{"compound": "Pt3Ag3Te8", "space_group": "R-3m, rhombohedral", "system": "neutral point defect Ag_Te (next to 1 Ag and 3 Pt), 28-atom cell, μ_i = μ_i(pure element)", "method": "SevenNet-0 (machine-learned potential)", "defect formation energy [eV]": 0.88}
{"compound": "CrAl8", "space_group": "I4/mmm, tetragonal", "system": "neutral point defect H_i, 27-atom supercell, Cr-rich conditions", "method": "DFT (r2SCAN)", "defect formation energy [eV]": 0.89}